DFT results

LAK on r2SCAN geometries predicts that an In atom (neighbours O at 2.01, 2.04, 2.09 and 2.19 Å; nearest metal In at 3.25 Å; 2.42 Å from the defect) at an O vacancy (charge +2; the missing O was bonded to 3 In; nearest metals In at 2.3 Å, In at 2.4 Å, In at 2.4 Å, In at 3.2 Å and In at 3.5 Å) in amorphous In-Zn oxide (In:Zn = 5:1) (remark: such values missed their lab check, which had only other elements; a learned potential made the glass) has a quadrupole coupling C_Q of ¹¹⁵In of 322 MHz and a field-gradient asymmetry η of 0.77.

RPBE//rev-vdW-DF2 gives BF₃/Ir(100) (remark: the same calculation in rev-vdW-DF2 missed its lab check) an adsorption energy (negative if bound) of 0.09 eV and a formation energy (against HF(g), BH3(g) and H2(g)) of -3.71 eV.

RPBE on rescaled r2SCAN geometries predicts that boron hopping between interstitial positions in Ta₂N (space group P3̄1m, #162) (at the energy minimum B displaces one N atom and sits on its lattice site) (remark: not checked against measurements; the lowest interstitial has a host atom off its site, which may take a high barrier to reach; in the undisturbed crystal it would dissolve less, bind to vacancies more strongly and perhaps move faster; reaching this path from the most stable site may cost more) has a migration barrier for diffusion within the (001) plane (without zero-point energy) of 2.86 eV and a migration barrier for diffusion within the (001) plane (with zero-point energy from r2SCAN) of 2.81 eV.

r2SCAN+rVV10 gives ZrO₂ with the monoclinic P21/c structure and dual cation substitution by Mg (6.25%) and Ta (12.5%) (σ = 0, single SQS configuration, Zr₂₆Ta₄Mg₂O₆₄) (remark: not checked against measurements) an energy relative to the polar Pca21 phase of -45.4 meV per formula unit.

rev-vdW-DF2//r2SCAN+rVV10 predicts that the etch step (*O)SiF3 + H2O(g) → *OH + SiF3(OH)(g) (H2O breaking the last Si-O back bond; once the site has reacted with 3 HF) on α-quartz SiO₂(0001) (bare, siloxane-bridged surface, no silanols) (1.44 nm² surface cell) (remark: not checked against measurements) has an adsorption energy before reaction (negative if bound) of -0.59 eV, a reaction energy (from the separated reactants to the separated products) of 0.08 eV, a reaction energy (from the separated reactants to the separated products, at the best site found) of 0.02 eV, a reaction energy (from the separated reactants to the adsorbed products, before desorption) of -0.49 eV and a desorption energy of the gaseous product of 0.57 eV.

DFT (r2SCAN) predicts that P on Si's site near the interface of Si4O5N2 on Si(001) (1.0 Å into the Si from interface 1) (remark: one site in one model; shallow levels aren't counted) has a stable charge across the gap of Si of 1 e.

DD-PBE0 on HSE06 geometries predicts that Si on Hf's site next to Ti on Hf's site in HfO2 (space group Pca21) (charge -3, spin 3/2, about C1 symmetry, nucleus: Si with 3 O at 1.67 to 1.70 Å, part of the defect, 3.24 Å from the atom with the most spin) (remark: a state with opposed spins is lower; the ground state is unsure; the electron may be partly the host's own; the isotropic part lacks core polarization) has an isotropic ²⁹Si hyperfine coupling a of -537 MHz and an axial ²⁹Si hyperfine coupling b (A∥ = a + 2b) of -19.9 MHz.

DFT (r2SCAN) predicts that an O atom (bonded to 2 In and 2 Zn; to 3 In and 1 Zn without the defect; 2.58 Å from the defect) at an O vacancy holding two H (charge 0; as two H on metals; the missing O was bonded to 4 In; nearest metals In at 2.1 Å, In at 2.2 Å, In at 2.5 Å, In at 2.5 Å and Ga at 3.6 Å) in amorphous mixed oxide of indium, gallium and zinc in the atomic proportions 3:1:2 (remark: such values missed their lab check; a learned potential made the glass) has a quadrupole coupling C_Q of ¹⁷O of -3.06 MHz and a field-gradient asymmetry η of 0.36.

rev-vdW-DF2 predicts that the transition state for diffusion of S into the Al-terminated Al3Ti(110) surface (1.4 S atoms/nm², between its most stable site on the surface and that 2.15 to 5 Å deep) (remark: the saddle leads to a state with a displaced host atom) has a height of S above the clean surface's top atoms of -4.12 Å, a distance from S to the nearest Ti of 2.17 Å, a distance from S to the nearest Al of 2.27 Å and a Bader charge of S of -2.02 e.

B3LYP-D4/C-PCM predicts that the fourth intermediate in the aqueous cleavage of the Si-N bond of Si(NH2)2-NH in the ring Si(NH2)2NH(SiH2NH) (a cluster model of silicon nitride) by water (helped by H3PO4) (3 further explicit waters, etchant at 1 mol/L, associative path; at this point: adduct) has a Si-N distance (bond to the leaving group) of 1.724 Å, a Si-O distance (new bond) of 1.628 Å and an angle between the new bond and the bond to the leaving group of 130 degrees.

r2SCAN on HSE06 geometries predicts that ruthenium on the aluminum site in wurtzite AlN (charge 0, spin 1/2, about C1 symmetry, nucleus: N with 3 Al at 1.84 to 1.88 Å and 1 Ru at 2.02 Å, 2.02 Å from the atom with the most spin, the higher in isotropic coupling's size of 2 such) (remark: in a test radical the isotropic part was over 25% off the all-electron value) has an isotropic ¹⁴N hyperfine coupling a of 11.0 MHz and an axial ¹⁴N hyperfine coupling b (A∥ = a + 2b) of 5.06 MHz.

LAK on r2SCAN geometries gives an In atom (bonded to 5 O at 2.06 to 2.46 Å) in amorphous mixed oxide of indium, gallium and zinc in the atomic proportions 3:2:1 (pristine, quenched model 8) (remark: such values missed their lab check, which had only other elements; a learned potential made the glass) a quadrupole coupling C_Q of ¹¹⁵In of -288 MHz.